Simulation summary

Q: What does r²SCAN give for RbBaBiInO$_{6}$ in F$\bar{4}$3m?
A: The magnetic moment per atom is 0.10 μ_B/atom.

Task: estimate the r²SCAN+rVV10 result for Mo$_{3}$B$_{2}$S$_{9}$ in P$\bar{6}$2m.
Answer: magnetic moment per atom 0.00 μ_B/atom

Q: What does HSE give for ZnWN$_{2}$ in P3m1?
A: The magnetic moment per atom is 0.00 μ_B/atom.

Q: What does r²SCAN give for Dy2O3 in P-3m1 (remark: 4f moments left out)?
A: The magnetic moment per atom is 0.00 μ_B/atom.

Q: What does r²SCAN give for Zn$_{3}$SbI$_{3}$ in Pmn2$_{1}$?
A: The magnetic moment per atom is 0.00 μ_B/atom.

Q: What does optB86b-vdW give for BiInS$_{2}$ in P6$_{3}$/mmc?
A: The magnetic moment per atom is 0.00 μ_B/atom.

Q: What does r²SCAN+rVV10 give for Be4P2S in I-4m2?
A: The magnetic moment per atom is 0.00 μ_B/atom.

Task: estimate the r²SCAN result for Ba$_{3}$ReN$_{4}$H in I4/mcm.
Answer: magnetic moment per atom 0.00 μ_B/atom